First-principles data

compound	system	functional	nonlocal dispersion term of the adsorption energy [eV]
B2H6 adsorbate on the clean (0001) surface of cobalt	coverage 1.19 per nm², reacted: split into B2H5 (on Co) and H (on Co), 2 B-H bonds opened	r2SCAN+rVV10	-0.38
SiH4 adsorbed on bare Ta(110)	coverage 0.81 per nm², reacted: split into SiH (on Ta) and 3 × H (on Ta), 3 Si-H bonds opened	r2SCAN+rVV10	-0.28